Simulation summary

formula	symmetry	method	V_zz at the Mn nucleus [×10²¹ V/m²]	manganese electric field gradient (EFG) asymmetry parameter	modulus of the manganese nuclear quadrupole coupling e²Qq/h [MHz]	max. NQR freq. (Mn) [MHz]	V_zz at the Se nucleus [×10²¹ V/m²]	selenium electric field gradient (EFG) asymmetry parameter
MnSe₆Zr₃	R3̄, no. 148	r2SCAN meta-GGA	-3.25	0.08	25.9	7.76	5.57	0.47